compound, space group, system, method, result
D019 MoIr3, -, uniaxial [1-100] strain of +3%, rVV10, DOS near EF (about ±0.2 eV) 0.636 states/eV per atom
Ti2InN MAX phase, -, (0001) plane strained biaxially by +1.5%, MS-PBEl, DOS near EF (about ±0.2 eV) 0.594 states/eV per atom; strain energy Es 4.803 meV atom⁻¹; average of the two in-plane principal stresses (tension taken as positive) 3.281 GPa
K3O4F, "I4/mmm, No. 139", -, v2-sregTM, DOS near EF (about ±0.2 eV) 1.272 states/eV per atom
BaYCo4P4, "P4/mmm, No. 123", pressurized to 3 GPa, HSE06, DOS near EF (about ±0.2 eV) 0.275 states/eV per atom; arithmetic mean of the Voigt and Reuss shear moduli 97.68 GPa; Young's modulus (Voigt–Reuss–Hill average) 237.5 GPa; second-order elastic constant C11 294.7 GPa; second-order elastic constant C12 81.29 GPa; second-order elastic constant C13 84.29 GPa
Gd2B3C2, Cmmm, "+1.5% uniaxial strain along [001], other dimensions held", PBEsol, "DOS near EF (about ±0.2 eV) 0.330 states/eV per atom; spin polarization near EF -6.55 %; largest on-site spin moment 6.937 μB; strain energy Es 2.077 meV atom⁻¹; σ (uniaxial, tension positive) 3.715 GPa"
CeIrSn3, "I4mm, No. 107", -, r²SCAN, DOS near EF (about ±0.2 eV) 1.592 states/eV per atom; spin polarization near EF 79.99 %; largest on-site spin moment 0.896 μB
ScRuIn5, "P4/mmm, No. 123", -, rMS-RPBEl, DOS near EF (about ±0.2 eV) 0.427 states/eV per atom
Sr2InBi5, Cmmm, +2.25% shear strain between [100] and [010], HSE06, DOS near EF (about ±0.2 eV) 0.424 states/eV per atom; strain energy Es 1.520 meV atom⁻¹; shear stress σs 0.700 GPa
NbIr2Co, Ama2, -, rMS-RPBEl, DOS near EF (about ±0.2 eV) 0.539 states/eV per atom
La2Cu2AlGa5, "Amm2, No. 38", uniaxial [001] strain of -1.2%, r²SCAN, "DOS near EF (about ±0.2 eV) 0.349 states/eV per atom; strain energy Es 0.875 meV atom⁻¹; σ (uniaxial, tension positive) -1.160 GPa"
Nb5Mn4Rh, "P4/mmm, No. 123", -, revTPSS, DOS near EF (about ±0.2 eV) 0.720 states/eV per atom
Mo4Cu3, "Fmmm, No. 69", uniaxial [001] strain of +3.6%, LDA, DOS near EF (about ±0.2 eV) 0.637 states/eV per atom
niobium subcarbide, "P-3m1, No. 164", (11-20) plane strained biaxially by +1%, PBEsol, DOS near EF (about ±0.2 eV) 0.483 states/eV per atom; mean Fermi velocity ⟨vF⟩ 2.833 10⁵ m/s; strain energy Es 3.852 meV atom⁻¹; average of the two in-plane principal stresses (tension taken as positive) 4.480 GPa
In2PbC, "P63/mmc, No. 194", in the unit cell of In2SnC, r²SCAN, DOS near EF (about ±0.2 eV) 0.228 states/eV per atom
LaAu2Li2, "I4/mmm, No. 139", "+1.6% equibiaxial strain in (001), other strain components zero", PBEsol, DOS near EF (about ±0.2 eV) 0.488 states/eV per atom; strain energy Es 4.159 meV atom⁻¹; average of the two in-plane principal stresses (tension taken as positive) 1.950 GPa
Ir4AgCu, "Amm2, No. 38", -, r²SCAN, DOS near EF (about ±0.2 eV) 1.160 states/eV per atom